- Ti2ZrHf2S10 [C2/m, No. 12]: SevenNet-0+D3(BJ) (machine-learned potential) E_form -1.55 eV/atom
- SnAg2MgTe2Se2 [Fmm2, No. 42]: DFT (PBEsol) E_form -0.34 eV/atom
- PtSnTiS6 [R3, No. 146]: rVV10 E_form -0.74 eV/atom
- SnCu2Zr [P63/mmc, No. 194]: r²SCAN+SOC (remark: doubtful: it includes the strain energy of another functional's geometry) E_form -0.31 eV/atom
- Mo2Se3Te [C2/m, No. 12], sheet, number of layers: 1: r²SCAN+D3(BJ) E_form -0.53 eV/atom
- Ni4TiZrHfAsP3 [Pm, No. 6]: hybrid DFT (HSE06) (remark: doubtful: it includes the strain energy of another functional's geometry) E_form -1.04 eV/atom
- Sc2ZrIn [I4/mmm]: BEEF-vdW E_form -0.20 eV/atom
- Ag2TeS3 [Cc, No. 9]: TPSS (remark: doubtful: it includes the strain energy of another functional's geometry) E_form 0.03 eV/atom
- Al4IrCo3 [Pmmm, No. 47]: DFT (LDA) (remark: doubtful: it includes the strain energy of another functional's geometry) E_form -0.74 eV/atom
- BaSrF2 [R-3m]: DFT (LDA) (remark: doubtful: it includes the strain energy of another functional's geometry) E_form -3.02 eV/atom
- Pd5Te [C2/m]: DFT (r2SCAN) E_form -0.22 eV/atom
- IrBaO2 [Cmcm, No. 63]: DFT (LDA) (remark: doubtful: it includes the strain energy of another functional's geometry) E_form -1.81 eV/atom
- CrAuTe2 [R-3m, No. 166]: hybrid DFT (HSE06) (remark: doubtful: it includes the strain energy of another functional's geometry) E_form -0.34 eV/atom
- Ru2Co2CuAl5 [P4/mmm]: MACE-MPA-0 (machine-learned potential) E_form -0.57 eV/atom
- TiHfSc4O10 [Amm2, No. 38]: DFT (r2SCAN) E_form -3.79 eV/atom
- Al4InGaP4As2 [Cm]: DFT (PBEsol) E_form -0.44 eV/atom
- Au7PdCu [P312, No. 149]: rMS-RPBEl E_form -0.04 eV/atom
- RhIrBaP2 [I-4m2, No. 119]: OFR2 (remark: doubtful: it includes the strain energy of another functional's geometry) E_form -0.97 eV/atom
- VHfSe4 [P21/m, No. 11], sheet, number of layers: 1: HSE06+D3(BJ) (remark: doubtful: it includes the strain energy of another functional's geometry) E_form -0.99 eV/atom
- AlNi4 [I4/m, No. 87]: PET-OMat-S (machine-learned potential) E_form -0.32 eV/atom
- Pt12WMo2 [I4/m, No. 87]: DFT (PBEsol) E_form -0.29 eV/atom
- Co3Zr2Hf [P-3m1, No. 164]: SevenNet-l3i5 (machine-learned potential) E_form -0.34 eV/atom
- Fe4YbGe2 [P42/mnm, No. 136]: SevenNet-l3i5 (machine-learned potential) E_form -0.30 eV/atom
- Ta4Pt4Si3Ge [Pm]: hybrid DFT (HSE06) E_form -0.79 eV/atom